| crystal | space group | functional | result |
|---|---|---|---|
| chalcopyrite MgSiAs2 | I-42d | r²SCAN | mean net atomic charge of Mg from Bader analysis 1.60 e; mean net atomic charge of Si from Bader analysis 1.38 e; mean net atomic charge of As from Bader analysis -1.49 e |
| Y2Cu4SnGe3 | No. 115 | r²SCAN | mean net atomic charge of Y from Bader analysis 1.73 e; mean net atomic charge of Cu from Bader analysis -0.36 e; mean net atomic charge of Sn from Bader analysis -0.01 e; mean net atomic charge of Ge from Bader analysis -0.67 e |
| TiRuSn | Pnma | r²SCAN | mean net atomic charge of Ti from Bader analysis 1.22 e; mean net atomic charge of Ru from Bader analysis -1.18 e; mean net atomic charge of Sn from Bader analysis -0.04 e |
| Li2CoIn8 | No. 123 | r²SCAN | mean net atomic charge of Li from Bader analysis 0.88 e; mean net atomic charge of Co from Bader analysis -0.47 e; mean net atomic charge of In from Bader analysis -0.16 e |
| BaRhPdSb2 | No. 129 | r²SCAN | mean net atomic charge of Ba from Bader analysis 1.27 e; mean net atomic charge of Rh from Bader analysis -0.76 e; mean net atomic charge of Pd from Bader analysis -0.51 e; mean net atomic charge of Sb from Bader analysis -0.01 e |
| Tl2Sn2Se3 | No. 12 | r²SCAN+rVV10 | mean net atomic charge of Tl from Bader analysis 0.47 e; mean net atomic charge of Sn from Bader analysis 0.87 e; mean net atomic charge of Se from Bader analysis -0.89 e |
| AgPbBiCl6 | No. 163 | r²SCAN+rVV10 | mean net atomic charge of Ag from Bader analysis 0.63 e; mean net atomic charge of Pb from Bader analysis 1.37 e; mean net atomic charge of Bi from Bader analysis 1.77 e; mean net atomic charge of Cl from Bader analysis -0.63 e |
| Nb14FeIr | No. 123 | r²SCAN | mean net atomic charge of Nb from Bader analysis 0.19 e; mean net atomic charge of Fe from Bader analysis -0.70 e; mean net atomic charge of Ir from Bader analysis -1.95 e |
| Sr2SiSe4 | No. 40 | r²SCAN+rVV10 | mean net atomic charge of Sr from Bader analysis 1.53 e; mean net atomic charge of Si from Bader analysis 2.22 e; mean net atomic charge of Se from Bader analysis -1.32 e |
| Sr2Ni2Ge | No. 15 | r²SCAN | mean net atomic charge of Sr from Bader analysis 1.25 e; mean net atomic charge of Ni from Bader analysis -0.83 e; mean net atomic charge of Ge from Bader analysis -0.85 e |
| BaNi2V2O8 | R-3 | r²SCAN+U | mean net atomic charge of Ba from Bader analysis 1.68 e; mean net atomic charge of Ni from Bader analysis 1.39 e; mean net atomic charge of V from Bader analysis 2.24 e; mean net atomic charge of O from Bader analysis -1.12 e |
| RbHg2TiBr8 | No. 2 | r²SCAN+U+rVV10 | mean net atomic charge of Rb from Bader analysis 0.87 e; mean net atomic charge of Hg from Bader analysis 0.73 e; mean net atomic charge of Ti from Bader analysis 1.80 e; mean net atomic charge of Br from Bader analysis -0.52 e |